{"compound": "the intermediate in the aqueous cleavage of the Si-N bond of Si(CH3)(NH2)2-NHSiH3 (a cluster model of SiCN) by OH⁻", "system": "3 further explicit waters, etchant at 1 mol/L, associative path; at this point: adduct", "method": "B3LYP-D4/C-PCM", "Si-N distance (bond to the leaving group) [Å]": 1.771, "Si-O distance (new bond) [Å]": 1.872, "angle between the new bond and the bond to the leaving group [degrees]": 90}
{"compound": "gaseous BMeCl", "system": "name: chloro(methyl)boron", "method": "ωB97M-V without VV10//ωB97X-D3(BJ)", "remark": "not checked against measurements", "mean static electronic polarizability [Å³]": 6.82}
{"compound": "clean ruthenium (0001) versus OH-terminated amorphous SiO₂ (4.1 OH/nm²)", "system": "initial uptake of (1-ethyl-1,4-cyclohexadiene)(ethylbenzene)ruthenium with no inhibitor, at 10 Pa precursor", "method": "transition-state theory on optB88-vdW//r2SCAN+rVV10 (no better than guessing on published processes)", "remark": "r2SCAN+rVV10 missed its lab check on sticking probabilities; first steps on ideal surfaces, not a film's selectivity; one patch of a glass that a learned potential made; the limits are for a further step that takes 1 s or no time; the reference surface relaxed to a lower form; the slab has a lower form; this approach missed its lab check on selectivity; uptake on Ru(0001) may be too high; uptake on SiO2 is rough", "lower limit of log10 of the uptake rate on Ru(0001) over that on SiO2 (250 °C)": 0.0, "lower limit of log10 of the uptake rate on Ru(0001) over that on SiO2 (350 °C)": 0.0, "upper limit of log10 of the uptake rate on Ru(0001) over that on SiO2 (250 °C)": 4.6, "upper limit of log10 of the uptake rate on Ru(0001) over that on SiO2 (350 °C)": 5.8}
{"compound": "gas-phase dissociation BH(OtBu) → BH + OtBu", "method": "B2GP-PLYP-D3(BJ)//ωB97X-D3(BJ)", "remark": "not checked against measurements", "bond dissociation energy at 0 K [eV]": 5.29}
{"compound": "cubic In₂O₃", "system": "Pt substitutional on In (Pt_In), indium site of S₆ point symmetry, charge q = +1, scattering from mobile carriers omitted, [defect] = 1 × 10²⁶ m⁻³", "method": "HSE06 (partly with r2SCAN force constants) + T-matrix and Boltzmann transport", "remark": "the same calculation in r2SCAN missed its lab check on dopants that give free carriers; the defect's scattering is probably a little low", "lattice thermal conductivity at 300 K (with only the defect's force-constant change) [W/(m K)]": 12.2}
{"compound": "hydrogen impurity at the (101̄2)[12̄10] symmetric tilt boundary in hexagonal close-packed ruthenium", "system": "area per solute atom of 0.69 nm²", "method": "r²SCAN", "remark": "this method missed its lab check", "segregation energy from an interstitial site in bulk Ru (negative if bound) (most stable site) [eV]": -0.09}
{"compound": "CCHCHCHCCHCHC adsorbed on Rh(111) precovered with 4.0 N per nm²", "system": "1.01 nm² cell", "method": "r2SCAN+rVV10//rev-vdW-DF2", "remark": "the same calculation in rev-vdW-DF2 missed its lab check on clean surfaces; the layer rearranges into a higher form than its reference, and a lower one may exist; the slab's lower magnetic state isn't used", "formation energy (against CH4(g) and H2(g)) [eV]": 9.23, "change in adsorption energy from the clean surface (positive if weaker) [eV]": 1.09}
{"compound": "Si(100)-(2×1):Cl with one Cl on each dimer atom", "system": "etch step (*Si)GeCl3 + Cl(g) → *Si• + GeCl4(g) (Cl• breaking the last Ge-Si back bond, from the Ge side; once the site has reacted with 2 Cl2; Ge in place of the reacting Si atom), 1.18 nm^2 surface supercell", "method": "r2SCAN+rVV10", "remark": "this method missed its lab check on barriers; a lower path may exist; includes the strain of a crowded layer; semilocal DFT tends to lower or remove radicals' barriers; without the halogen atom's spin-orbit coupling", "transition-state energy (relative to the separated reactants) [eV]": 0.05}
{"compound": "InGaZnO₄ in a low-density amorphous state at 4.75 g/cm³", "system": "Ga atom (bonded to 4 O; 3.82 Å from the defect) at an O vacancy holding one H (charge -1; as H on metal; the missing O was bonded to 1 In, 1 Ga and 2 Zn; nearest metals Zn at 1.7 Å, Ga at 2.0 Å, Zn at 2.3 Å, In at 2.5 Å and Zn at 3.2 Å)", "method": "HSE06 on r2SCAN geometries", "remark": "such values missed their lab check; a learned potential made the glass; it may ionize in a larger cell; metals trap two of the electrons, and in HSE06 such forms are almost never as stable as charge +1", "quadrupole coupling C_Q of ⁷¹Ga [MHz]": 18.9}
{"compound": "the reaction Al(CH3)F* → Al(CH3)* + F* on Al-terminated RuAl(100)", "method": "RPBE//rev-vdW-DF2", "remark": "this method puts whole depositions too far uphill", "reaction energy (each species adsorbed separately) [eV]": 0.59}
{"compound": "bare W(110)", "system": "O atom (in C8H10O2Ru; bonded to C, and to W of the surface) of reacted tricarbonyl(2,3-dimethylbutadiene)ruthenium (split into C8H10O2Ru (on W) and CO (on W)), coverage 0.88 per nm²", "method": "RPBE ΔSCF on r2SCAN+rVV10 geometries", "remark": "its lab check passed, but had no case like this; other products may be lower", "core-level O 1s binding energy (from the Fermi level, calibrated to one measured line) [eV]": 530.83}
{"compound": "oxygen vacancy with 2 incorporated fluorine atoms near the interface of amorphous HfO₂ on amorphous InGaZnO₄", "system": "0.0 Å from interface 1 on the amorphous HfO₂ side", "method": "r²SCAN", "remark": "one site in one model; shallow levels aren't counted; includes a wider rearrangement of the stack", "stable charge with the Fermi level at the VBM of amorphous InGaZnO4 [e]": 2, "stable charge with the Fermi level at the CBM of amorphous InGaZnO4 [e]": 0.00}